DFT results

| crystal | symmetry | case | method | remark | result |
|---|---|---|---|---|---|
| Cu₂LaMg | P6₃/mmc | (101̄0) slab, 11.9 Å slab | r²SCAN | - | electron work function 2.99 eV |
| Cu₄Ni₅ | I4/mmm | - | EAM (force field) | - | elastic constant C44 109.8 GPa; Poisson's ratio (Hill) 0.279; polycrystalline longitudinal sound velocity 5.280 km/s; polycrystalline transverse sound velocity 2.922 km/s; Θ_D (elastic) 432.1 K |
| Al₃Sc₉O₂ | P3̄m1 | substitutional tin on the aluminum site (Sn_Al) (site 1 of 2), sublattice concentration 1/6 | PBEsol | - | substitution energy -0.70 eV |
| beta-SnLi | - | (001) slab, 10.7 Å slab | optB88-vdW | - | surface energy σ 0.70 J m⁻² |
| AlIn₂F₆ | C2/m | (010) slab, 14.5 Å slab | r²SCAN | doubtful | electron work function 5.61 eV |
| MgY4Zn2Al | R-3m | - | r2SCAN+D3(BJ)-ATM | - | formation energy -0.33 eV per atom |
| CoNi2Cu3Al6 | Cmmm | - | PBEsol | - | unit-cell parameter a 5.917 Å; length of lattice vector b 17.18 Å; unit-cell parameter c 2.876 Å |
| SnPd₄Mg₅ | P4/mmm | - | BEEF-vdW | - | density of states within about 0.2 eV of the Fermi energy 0.331 states/eV per atom |
| AlNiGd | P6̄2m | (101̄0) slab, 5.9 Å slab | PBEsol+SOC | - | net spin moment 2.38 μ_B/atom |
| MnSc₃Mg₂S₈ | R3̄m | substitutional bismuth on the magnesium site (Bi_Mg), sublattice concentration 1/4 | TM | - | density of states within about 0.4 eV of the Fermi energy 0.135 states/eV per atom; spin polarization near the Fermi level 97.96 %; net spin magnetization integrated over the cell 8.998 Bohr magnetons; highest spin magnetic moment among all atomic sites 4.206 Bohr magnetons |
| InHfMg₂ | P4/mmm | neutral magnesium-site vacancy (V_Mg), 32 atoms per supercell | OFR2 | - | density of states within about 0.4 eV of the Fermi energy 0.480 states/eV per atom |
| 4H-SiC | P63mc | W substituting for Si (site 1 of 2), 1 in 16 | PBEsol | doubtful | substitution energy 4.69 eV |
| Ir₂Ta₃Zr₃ | R32 | - | HSE06 | - | density of states within about 0.4 eV of the Fermi energy 0.555 states/eV per atom |
| Rh₅Ti | Cmmm | - | PET-OMAD-S (machine-learned potential) | - | cell volume per atom 13.6 Å^3/atom |
| cuprous hydride (CuH) | P6₃mc | (112̄0) slab, 7.1 Å slab | PBEsol | - | conduction band minimum below the vacuum level 3.79 eV |
| t-hafnium(IV) oxide | - | substitutional rhodium on the hafnium site (Rh_Hf), sublattice concentration 1/8 | r²SCAN | - | substitution energy 10.19 eV |